Simulation summary

We ran DFT-r2SCAN on Re_Hf in monoclinic hafnium oxide (total spin moment of 1 μB in the -2 charge state and 0 μB in the -3 charge state, with a metastable structure in the -2 charge state) (remark: one charge is never the lowest (negative U); the host also self-traps holes; such values missed their lab check) and found that its emission width at 0 K (hole capture at charge -3) is 0.47 eV.